Computed values

Task: estimate the WC result for Ni substituting for Au in CaAu2Al in P63/mmc (25% Ni).
Answer: density of states N(E) averaged over approximately EF ± 0.4 eV 0.483 states/eV per atom

Q: What does PBEsol give for a (100)-oriented film of LaCoNiAs₂ (about 8 Å thick, with Pr for the outermost La)?
A: The average nearest-neighbor distance is 2.412 Å, the thickness between the outermost atoms is 6.630 Å and the separation between a replacement atom and the closest atom in the rest of the thin film is 2.949 Å.

Q: What does PET-OMat-S (machine-learned potential) give for the orthorhombic Nb₃B₄(100) surface in Immm (6.3 Å film)?
A: The specific surface energy is 3.2 J/m².

Task: estimate the r²SCAN+SOC result for Mo2WPt6Cu3 in Cmmm.
Answer: density of states N(E) averaged over approximately EF ± 0.4 eV 0.522 states/eV per atom

Task: estimate the r2SCAN result for the (100) surface of NiCu2Si in I-4m2 (5.4 Å film).
Answer: average nearest-neighbor distance 2.406 Å, z_max − z_min of the slab's atomic positions 3.655 Å and separation of the closest pair of atoms 2.363 Å

Q: What does HISS give for the (010) surface of CdZn3Se2Te2 in Cm (6.3 Å film)?
A: The computed band gap is 3.1 eV.

Task: estimate the HSE06 result for rock-salt NbC in Fm-3m.
Answer: density of states N(E) averaged over approximately EF ± 0.4 eV 0.316 states/eV per atom

Task: estimate the HSE06 result for the (110) surface of Ti3NbFe2 in P4/mmm (10.4 Å film).
Answer: density of states N(E) averaged over approximately EF ± 0.2 eV 0.488 states/eV per atom

Q: What does HSE06 give for Se at the P position (site 2 of 5) in monoclinic ordered In₀.₂Al₀.₈P in Cm (10% Se)?
A: The computed largest energy gap near the Fermi level is 2.134 eV and the computed highest occupied to lowest unoccupied eigenvalue gap is 0.000 eV.

Task: estimate the vdW-DF2 result for a (110)-oriented film of La₅CS₄ (about 13 Å thick ({210} on the underlying cubic axes)).
Answer: computed band gap 0.0 eV

Q: What does optB88-vdW give for neutral antisite Co on the Mn sublattice (site 2 of 2) in hexagonal Mn₆IrCo in P-6m2 (24-atom cell, from the pure elements) (remark: doubtful: it includes the strain energy of another functional's geometry)?
A: The defect formation energy is 0.0 eV.

Q: What does MACE-MPA-0 (machine-learned potential) give for monoclinic Zr₃S₃Se₂Te in Cm (remark: doubtful: it includes the strain energy of another functional's geometry)?
A: The ΔEf is -1.3 eV/atom.

Task: estimate the MACE-MPA-0 (machine-learned potential) result for the (10-10) surface of Rh2Ga2Ge in P-3m1 (7.2 Å film).
Answer: specific surface energy 1.3 J/m²

Task: estimate the BLYP result for the orthorhombic Ti₅VGa₆(001) surface in Immm (17.5 Å film).
Answer: density of states N(E) averaged over approximately EF ± 0.2 eV 0.739 states/eV per atom

Task: estimate the B1WC result for Sc at the Y position in rhombohedral YAlO₃ in R-3c (1 in 8).
Answer: computed largest energy gap near the Fermi level 6.093 eV and computed highest occupied to lowest unoccupied eigenvalue gap 6.093 eV

Q: What does HSE06 give for monoclinic Ba₂CaRuSe₆ in C2/m?
A: The largest atomic spin magnetic moment is 0.001 μ_B.